{"formula": "Hf2Pt9Bi", "sg": "P4/mmm", "case": "neutral Hf-on-Pt antisite (site 3 of 4), 24-atom cell, from the pure elements", "xc": "DFT-r2SCAN", "ΔE_f [eV]": 0.71}
{"formula": "Pd5Al3", "sg": "Pbam", "case": "Ni substituting for Al (8-fold site), 1 in 12", "xc": "DFT-HSE06", "energy of substitution [eV]": 2.02}